monoclinic Pb3CdSnTe5(010) surface (Cm), 6.7 Å thick layer by vdW-DF2 -> ionisation energy 4.95 eV
hexagonal YFBr2 (P63/mmc), sheet, 2L by rev-vdW-DF2 -> ionisation energy 7.59 eV
monoclinic Pb5S2I6 (C2/m), sheet, 3L by vdW-DF-cx -> ionisation energy 5.83 eV
Cd3Hg2S2Te3 (Cm), (010) surface, 8.8 Å film by HSE -> ionisation energy 5.92 eV
RbScTe2 (P63/mmc), (11-20) surface, 6.4 Å film by GGA-PBEsol -> ionisation energy 4.07 eV
MgHgI2, (11-20) film, about 8 Å thick (on the ordered crystal's own axes), with Br for the outermost I by r2SCAN+D3(BJ) -> ionisation energy 5.40 eV
tetragonal Zn3Se2Te(100) surface (I-4m2), 6.1 Å thick layer by N12 -> ionisation energy 5.14 eV
Ca2RuH6 (Fm-3m), (111) surface, 12.3 Å film by HSE -> ionisation energy 4.77 eV
trigonal KNaTeBr6(11-20) surface (P312), 7.3 Å thick layer by EV93 -> ionisation energy 6.24 eV
monoclinic Ga2AlAsSe3(010) surface (Cm), 7.7 Å thick layer by r2SCAN+D3(BJ)-ATM (remark: doubtful: the cells may differ in a second way, such as a distortion that only some of them made, so their differences needn't come from the stated change) -> ionisation energy 6.20 eV
calcium dichloride (CaCl2), (101) film, thickness ~14 Å, Br replacing the outermost Cl atoms by optB88-vdW -> ionisation energy 6.86 eV
tetragonal KCaAs(100) surface (P4/nmm), 10.1 Å thick layer by GGA-PBEsol -> ionisation energy 3.24 eV